compound  case  functional  remark  bond length O-Si [Å]  bond length O-Si (to the adsorbate) [Å]
hydroxylated α-cristobalite SiO₂(101) (single silanols, 4.9 OH/nm²)  surface O atom (bonded to Si, and to Si of the adsorbate; 0.1 Å above the adsorbate-free surface's top heavy atom) beside the adsorbed product of the step O-SiMe2(NMe2)* + H2O → O-SiMe(NMe2)(OH)* + CH4 (earlier: SiMe2(NMe2)2 binds at O-H and loses NMe2 as HNMe2), areal coverage of 0.61 per square nanometer  r2SCAN+rVV10  the product may have lower forms  1.60  1.62